CuGaSe<sub>2</sub> in Ibam by PET-OMat-S+D3(BJ) (machine-learned potential) -> formation energy per atom -0.3 eV per atom [experiment: CuGaSe2 (I-42d): formation enthalpy -316.6 kJ/mol]
Cr<sub>4</sub>Ga<sub>3</sub>Hf in P4/mmm by PET-OMat-S (machine-learned potential) -> V/N 15 A^3/atom
hexagonal Pt<sub>2</sub>Si, +1.12% shear, axes [0001] and [1-100] by r2SCAN meta-GGA -> density of states within about 0.2 eV of the Fermi energy 0.199 states/eV per atom, strain energy 0.545 meV/atom, shear stress 1.067 GPa
Al<sub>4</sub>GaIr<sub>5</sub> in P4/mmm by HSE06 hybrid DFT -> density of states within about 0.2 eV of the Fermi energy 0.170 states/eV per atom, polycrystalline shear modulus in the Voigt-Reuss-Hill approximation 125.1 GPa, Hill-averaged Young's modulus 322.7 GPa, elastic constant C<sub>11</sub> 411.6 GPa, elastic constant C<sub>12</sub> 177.2 GPa, elastic constant C<sub>13</sub> 180.2 GPa
Al<sub>4</sub>CuIr<sub>2</sub>Ni in Amm2 by PET-OMat-S (machine-learned potential) -> V/N 13 A^3/atom
Pt<sub>2</sub>RhRu<sub>5</sub> in P3m1, +2.25% [11-20] uniaxial strain by r2SCAN meta-GGA -> a-axis lattice constant 2.726 Å, lattice parameter c 17.41 Å, density 14.59 g/cm^3, mean NN distance 2.632 Å, minimum first-shell coordination distance d<sub>min</sub> of Rh 2.670 Å, longest Rh–neighbour distance in the first coordination sphere 2.785 Å
Ir<sub>4</sub>Mg<sub>2</sub>Si<sub>4</sub>Sr in I-42m, -3% [100] uniaxial strain by r2SCAN meta-GGA -> density of states within about 0.4 eV of the Fermi energy 0.368 states/eV per atom, strain energy 9.525 meV/atom, uniaxial stress (+ tensile, − compressive) -5.723 GPa
Cl<sub>2</sub>ORu in Immm by optB88-vdW -> density of states within about 0.2 eV of the Fermi energy 0.261 states/eV per atom, average band velocity magnitude at E<sub>F</sub> 6.837 10⁵ m/s
As<sub>3</sub>PSi<sub>2</sub>Zn<sub>2</sub> in C2 by evGW0@r2SCAN -> calculated lowest direct band-gap energy E<sub>dir</sub> 1.741 eV
N<sub>2</sub>V<sub>2</sub>WZr in P4mm by HSE12s -> density of states within about 0.4 eV of the Fermi energy 0.393 states/eV per atom
BiNaO<sub>6</sub>Sn<sub>2</sub> in Cmm2 by MACE-MPA-0 (machine-learned potential) (remark: doubtful) -> formation energy per atom -1.6 eV per atom
Al<sub>5</sub>Co<sub>2</sub>Ni in I4mm, +2.4% [100] uniaxial strain by vdW-DF3-opt2 -> density of states within about 0.2 eV of the Fermi energy 0.525 states/eV per atom, strain energy 1.525 meV/atom, uniaxial stress (+ tensile, − compressive) 1.906 GPa
C<sub>10</sub>H<sub>24</sub>Cu<sub>2</sub>N<sub>4</sub>O<sub>8</sub> in P-1, external pressure of 0.5 GPa by HSE06+D3(BJ) (remark: not the ground state) -> largest local magnetic moment (spin contribution) 0.720 μ_B
MoP2 in C2/m, +2.4% uniaxial strain along [001], other dimensions held by DFT (PBEsol) -> density of states within about 0.2 eV of the Fermi energy 0.223 states/eV per atom, strain energy 9.629 meV/atom, uniaxial stress (+ tensile, − compressive) 8.785 GPa
C<sub>5</sub>HfTi<sub>4</sub> in R-3m, -3% [11-20] uniaxial strain by r2SCAN meta-GGA -> lattice parameter c 38.28 Å, density 6.830 g/cm^3, mean NN distance 2.167 Å, minimum first-shell coordination distance d<sub>min</sub> of Ti 2.158 Å, longest Ti–neighbour distance in the first coordination sphere 2.199 Å, mean ε<sub>trans</sub> 0.633 %
La4CuIn3 in P4/mmm by PET-OMat-S (machine-learned potential) -> elastic constant C<sub>44</sub> 28.24 GPa, ν<sub>VRH</sub> 0.327, longitudinal wave velocity of the polycrystalline aggregate 3.234 km/s, S-wave velocity of the polycrystalline material 1.639 km/s, Debye temperature from elastic constants 177.5 K
Be<sub>4</sub>Te<sub>5</sub>Zn in I-4m2 by SCAN0 -> calculated lowest direct band-gap energy E<sub>dir</sub> 3.452 eV
AlFN in C2/m by optB86b-vdW -> V/N 21 A^3/atom
P in Pm-3m, external pressure of 5 GPa by r2SCAN+D3(BJ) -> density of states within about 0.2 eV of the Fermi energy 0.278 states/eV per atom, average band velocity magnitude at E<sub>F</sub> 16.84 10⁵ m/s
GaGe<sub>2</sub>Ru<sub>3</sub> in P6/mmm, P6/mmm-ordered, unlike-pair fraction 60% by r2SCAN+SOC -> density of states within about 0.4 eV of the Fermi energy 0.948 states/eV per atom
CoMn in Pm-3m by DFT (PBEsol) (remark: without LO-TO splitting) -> highest-frequency Γ mode without LO–TO splitting 274 cm-1
Bi<sub>2</sub>SSe<sub>2</sub> in R3m by rev-vdW-DF2 -> V/N 28 A^3/atom
TlHF2 in P63/mmc by SevenNet-0 (machine-learned potential) -> formation energy per atom -1.7 eV per atom
Au<sub>2</sub>Br<sub>6</sub>Te in R-3 by HSE06+D3(BJ) -> formation energy per atom -0.3 eV per atom